* arsenic(III) selenide (space group C2/m, No. 12), two-dimensional (2D) nanosheet, 2L: HSE06 (remark: doubtful: the step to a band edge, which was taken from another method's bands, may not hold here) electron affinity 4.27 eV
* Bi3SbSeSTe4, neutral Sb-on-Bi antisite (next to 1 Se and 5 Te) in a sheet, 20-atom cell: HSE06 (remark: doubtful) electron affinity 4.25 eV
* In2GaSb3(010) surface (space group Imm2, No. 44), slab thickness = 13.5 Å: PBE+D3 electron affinity 4.14 eV
* WMoS3Se (space group Cm, No. 8), two-dimensional (2D) nanosheet, 2L: r²SCAN (remark: doubtful) electron affinity 4.61 eV
* tetradymite (Bi2Te2S) (space group R-3m, No. 166), two-dimensional (2D) nanosheet, 1-layer-thick film: r2SCAN+rVV10 electron affinity 4.48 eV
* Ga2SeS (space group P3m1, No. 156), two-dimensional (2D) nanosheet, 2L: PBE+D3(BJ) electron affinity 3.78 eV
* chalcopyrite silver aluminum disulfide(110) surface, slab thickness = 6.0 Å: GGA-PBEsol electron affinity 4.29 eV
* In2Al3P2As3(11-20) surface (space group R3m, No. 160), slab thickness = 6.1 Å: GGA-PBEsol electron affinity 4.91 eV
* SnHfO3, two-dimensional (2D) nanosheet: GGA-PBEsol electron affinity 2.04 eV
* monoclinic InGaO3(100) surface (space group C2/m, No. 12), slab thickness = 19.1 Å: PBE+D3(BJ) electron affinity 5.01 eV
* 2H-tungsten telluride, two-dimensional (2D) nanosheet, 3L: rSCAN electron affinity 3.76 eV
* Ga2TeSe (space group R3m, No. 160), two-dimensional (2D) nanosheet, 4L: PBE+D3(BJ) (remark: doubtful) electron affinity 5.06 eV
* Cd4HgSSe4(11-20) surface (space group R3m, No. 160), slab thickness = 6.4 Å: GGA-PBEsol electron affinity 4.27 eV
* Bi4TeS5, two-dimensional (2D) nanosheet: GGA-PBE electron affinity 5.29 eV
* MgZnSe2(11-20) surface (space group P3m1, No. 156), slab thickness = 4.1 Å: PBE+D3(BJ) electron affinity 3.19 eV
* BiSc3Se2Te3S, V(Se)[0] defect (next to 2 Bi and 4 Sc) in a sheet, cell size N_atoms = 20: LDA (remark: doubtful) electron affinity 5.10 eV
* PtS, (101) film, about 9 Å thick: HSE06@PBE electron affinity 4.93 eV
* SiSSe (space group P3m1, No. 156), two-dimensional (2D) nanosheet, 1-layer-thick film: r2SCAN+rVV10 (remark: doubtful) electron affinity 5.23 eV
* MgO (space group Pm-3n), (001) surface, 6.6 Å film: GGA-PBE electron affinity 3.85 eV; vs lab value: MgO (Fm-3m): electron affinity 0.85 eV
* Sn4SeS7, two-dimensional (2D) nanosheet: LDA (remark: doubtful) electron affinity 5.40 eV
* MgSn3O4 (space group Cm, No. 8), two-dimensional (2D) nanosheet, 1-layer-thick film: PBE+D3 (remark: doubtful) electron affinity 3.03 eV
* Cd3Hg2S4Se (space group R3m), (11-20) surface, 8.5 Å film: PBEsol+D3 electron affinity 4.33 eV
* In2GaAs3, (11-20) surface slab, ~11 Å thick ({110} of the parent cubic lattice), outermost As replaced by Sb: r2SCAN+D4 electron affinity 4.03 eV
* 9R-zinc(II) sulfide(11-20) surface (space group R3m, No. 160), slab thickness = 3.7 Å: GGA-PBE electron affinity 2.99 eV; vs lab value: ZnS (phase not stated): electron affinity 3.9 eV (300 K)